{"formula": "gaseous Rh(allyl)(CO)2", "case": "name: (allyl)dicarbonylrhodium", "xc": "binary-encounter-Bethe (BEB) theory on Hartree-Fock orbitals with an ωB97M-V threshold", "remark": "not checked against measurements; Hartree-Fock's electronic state may differ from DFT's", "peak total electron-impact ionization cross section [Å²]": 18.3, "electron energy at the peak of the ionization cross section [eV]": 82}
{"formula": "gaseous BHBr", "case": "name: bromohydridoboron", "xc": "binary-encounter-Bethe (BEB) theory on Hartree-Fock orbitals with an ωB97M-V threshold", "remark": "not checked against measurements", "peak total electron-impact ionization cross section [Å²]": 6.41, "electron energy at the peak of the ionization cross section [eV]": 62}
{"formula": "gaseous InMe2(CH2Ph)", "case": "name: (benzyl)dimethylindium", "xc": "binary-encounter-Bethe (BEB) theory on Hartree-Fock orbitals with an ωB97M-V threshold", "remark": "not checked against measurements", "peak total electron-impact ionization cross section [Å²]": 25.4, "electron energy at the peak of the ionization cross section [eV]": 74}
{"formula": "gaseous CrOBr", "case": "name: bromooxochromium", "xc": "binary-encounter-Bethe (BEB) theory on Hartree-Fock orbitals with an ωB97M-V threshold", "remark": "not checked against measurements; its ionization threshold is unsure; Hartree-Fock's electronic state may differ from DFT's", "peak total electron-impact ionization cross section [Å²]": 8.33, "electron energy at the peak of the ionization cross section [eV]": 76}
{"formula": "gaseous RhI4", "case": "name: rhodium tetraiodide", "xc": "binary-encounter-Bethe (BEB) theory on Hartree-Fock orbitals with an ωB97M-V threshold", "remark": "not checked against measurements; its ionization threshold is unsure; Hartree-Fock's electronic state may differ from DFT's", "peak total electron-impact ionization cross section [Å²]": 23.7, "electron energy at the peak of the ionization cross section [eV]": 58}
{"formula": "gaseous HNiPr2", "case": "name: diisopropylamine", "xc": "binary-encounter-Bethe (BEB) theory on Hartree-Fock orbitals with an ωB97M-V threshold", "peak total electron-impact ionization cross section [Å²]": 18.4}
{"formula": "gaseous SiHClI", "case": "name: chloroiodosilyl radical", "xc": "binary-encounter-Bethe (BEB) theory on Hartree-Fock orbitals with an ωB97M-V threshold", "remark": "not checked against measurements", "peak total electron-impact ionization cross section [Å²]": 11.7, "electron energy at the peak of the ionization cross section [eV]": 59}
{"formula": "gaseous SeH(NHMe)", "case": "name: hydrido(methylamido)selenium", "xc": "binary-encounter-Bethe (BEB) theory on Hartree-Fock orbitals with an ωB97M-V threshold", "remark": "not checked against measurements", "peak total electron-impact ionization cross section [Å²]": 9.58, "electron energy at the peak of the ionization cross section [eV]": 68}
{"formula": "gaseous Si(GeH3)Cl3", "case": "name: trichloro(germyl)silane", "xc": "binary-encounter-Bethe (BEB) theory on Hartree-Fock orbitals with an ωB97M-V threshold", "remark": "not checked against measurements", "peak total electron-impact ionization cross section [Å²]": 15.8, "electron energy at the peak of the ionization cross section [eV]": 68}
{"formula": "gaseous Mg(NEt2)(OH)", "case": "name: (diethylamido)(hydroxo)magnesium", "xc": "binary-encounter-Bethe (BEB) theory on Hartree-Fock orbitals with an ωB97M-V threshold", "remark": "not checked against measurements", "peak total electron-impact ionization cross section [Å²]": 17.5, "electron energy at the peak of the ionization cross section [eV]": 75}
{"formula": "gaseous MoO(OEt)", "case": "name: ethoxooxomolybdenum", "xc": "binary-encounter-Bethe (BEB) theory on Hartree-Fock orbitals with an ωB97M-V threshold", "remark": "not checked against measurements; Hartree-Fock's electronic state may differ from DFT's", "peak total electron-impact ionization cross section [Å²]": 12.4, "electron energy at the peak of the ionization cross section [eV]": 84}
{"formula": "gaseous SiH(NsBu2)", "case": "name: (di-sec-butylamido)hydridosilicon", "xc": "binary-encounter-Bethe (BEB) theory on Hartree-Fock orbitals with an ωB97M-V threshold", "remark": "not checked against measurements", "peak total electron-impact ionization cross section [Å²]": 26.5, "electron energy at the peak of the ionization cross section [eV]": 72}